First-principles data

Compound, Case, Functional, Remark, "Segregation energy relative to the film centre, negative if favourable [eV per Zn]"
a free-standing (001) film of 6 cation layers cut from polar orthorhombic (Pca21) Hf0.5Zr0.5O2, "polar axis c, Hf and Zr in alternate planes, 1×2 cell, with 2 × (OH⁻ added on the positive face and H⁺ added on the negative face), doped with 1 Zn for Hf and 1 O vacancy per 53 Å² cell, dopants in the outermost cation layer at the polarization's negative face", r2SCAN on r2SCAN+rVV10 geometries, the same calculation in r2SCAN+rVV10 missed its lab check; includes a lasting rearrangement of the host; the doped film is only metastable with the dopants in the middle; includes a rearrangement of a face with the dopants in the middle, -1.192